Simulation summary

compound	space group	theory	remark	result
Zn3MgO	Pm-3m, No. 221	MACE-MPA-0 (machine-learned potential)	-	V/N 12 Å^3/atom
CuMn2InS4	I-42m, No. 121	PBEsol	-	hole conductivity effective mass (directional harmonic mean) 2.279 m_e; max. atomic spin moment m_s 3.832 μ_B
Ga4B2P5Sb	P3m1	HSE06	doubtful: it includes the strain energy of another functional's geometry	ΔH_f -0.1 eV per atom
UPb	P4/mmm, No. 123	PBEsol	-	net magnetization 1.5 μB per atom
MgBePb2P4	I-4, No. 82	PBEsol	-	calculated band-gap energy 0.2 eV
AgCu8	R-3	LDA	doubtful: it includes the strain energy of another functional's geometry	energy difference ΔE with respect to the I4/mmm phase 14.35 meV atom⁻¹
TlCrF6	R-3, No. 148	HISS	-	V/N 14 Å^3/atom
ScSF	P6_3/mmc, No. 194	LDA	-	calculated minimum vertical band gap 1.323 eV